crystal; space group; method; volume [Å³ per atom]
As15BeIn15Se; R3m, #160; HSEsol; 27
Al4Mo2O9; P-3c1, #165; r²SCAN+U; 10